DFT results

formula; space group; method; average distance from the Re site to its 8 nearest neighbors [Å]
PtReS2Se2; Cm; r2SCAN+D3(BJ); 2.582